Calculated properties

A Be interstitial in Cd2BeO3 (space group Cmc21) was studied in r²SCAN with HSE06 band edges (remark: further charges may be stable), where its E(+2/+1) - E_VBM equals 2.03 eV, its E_CBM - E(+2/+1) equals 0.12 eV, its E(+1/0) - E_VBM equals 2.12 eV and its E_CBM - E(+1/0) equals 0.03 eV.
Cu2TcBr6 (space group R-3) was studied in DFT-HSE06, where its computed Eg (monolayer) equals 1.70 eV.
Within DD-RSH-CAM, S on the Al site in Al2CS (space group I-42d) is found to have an E(+3/+2) - E_VBM of 0.17 eV, an E_CBM - E(+3/+2) of 2.74 eV, an E(+2/+1) - E_VBM of 0.43 eV, an E_CBM - E(+2/+1) of 2.48 eV, an E(+1/0) - E_VBM of 1.20 eV and an E_CBM - E(+1/0) of 1.71 eV.
Within r²SCAN with HSE06 band edges, an Y atom occupying a Sr lattice site in SrZnF4 (space group I41/a) is found to have an E(+1/0) - E_VBM of 6.33 eV and an E_CBM - E(+1/0) of 1.27 eV.
Within r²SCAN with HSE06 band edges, a Mn atom occupying a Ge lattice site in rutile germanium(IV) oxide is found to have a PL FWHM (300 K, hole capture, initial charge -1) of 0.71 eV.
Within r²SCAN with HSE06 band edges, S on P's site in CdAsP (space group I212121) (in the growth that favours it most) is found to have a defect formation enthalpy with the Fermi energy at midgap of 0.90 eV.
The (010) surface plane of Y3AlO6 (space group Cmc21) (top layer 2 O, then O, from the bulk band edges) was studied in DFT-r2SCAN, where its IP equals 7.20 eV.
The (001) surface plane of EuMoO4F (space group P21/c) (top layer O, then F (out of OF), O (out of OF) and Mo) was studied in DFT-r2SCAN, where its position of filled surface states above the valence band edge equals 0.50 eV and its direction-averaged surface stress (tensile positive) equals 0.6 N/m.